DFT results

Within r2SCAN+rVV10, the (112) surface of Cs9TaAs8I6 [P4] (remark: perhaps lowered by a distortion) is found to have a γ_surf of 0.18 J m⁻².

Experiment gives FePO4 (α, trigonal, P3121) a density of 3.02 g/cm³. iron phosphate (FePO₄) [P1̄] was studied in r2SCAN+U, where its density ρ equals 3.34 g/cm³ and its decomposition energy (negative if stable) equals 284 meV per atom.

Within HSE06+D3, C₆O₃N₆ [P2₁] is found to have a magnetic moment of 0.00 μB/atom.

Y₃Fe₄Rh₂Ge₂Si₄ [I4/mmm] (double counting: fixed, bands: pbesol, kelvin: 600) was studied in PBEsol+DMFT at 600 K with a fixed double counting, where its minimum of the magnetic-ion character at the VBM and at the CBM (DMFT, 0 if gapless or if the gap is set by a wide band) equals 0.00 %.

Within DFT-r2SCAN, La₃Au₅Si₂ [P6̄m2] is found to have an atomic volume of 23.3 A^3/atom.

Within r2SCAN+rVV10, MoAu5P4 [P-1] is found to have a density ρ of 11.79 g/cm³, a decomposition energy (negative if stable) of 63 meV per atom, a cohesive energy of the solid of 4.08 eV per atom and an electronic density of states at the Fermi level N(EF) of 0.22 per eV per atom.

FeGa₂Al [P4̄2₁m] was studied in DFT-r2SCAN, where its magnetic moment equals 0.00 μB/atom.

Within DFT-r2SCAN, a Mn₂Fe₅(010) slab [P1̄] is found to have an E_vac − EF of 3.93 eV.

Within DFT-r2SCAN, Mn2RhPt [I4/mmm] is found to have a density ρ of 11.92 g/cm³, a decomposition energy (negative if stable) of 2 meV per atom, a cohesive energy of the solid of 4.99 eV per atom and an electronic density of states at the Fermi level N(EF) of 1.01 per eV per atom.

Within DFT-r2SCAN, the (221) surface of V2Co3RhGa2 [Pn-3m] is found to have a γ_surf of 2.49 J m⁻².

Within r2SCAN+U, Co₄Fe₈V₃O₁₈(PO₄)₃ [C2] is found to have an atomic volume of 11.6 A^3/atom.

Within DFT-r2SCAN, YInW₂N₆ [Pbcn] is found to have an atomic volume of 14.8 A^3/atom.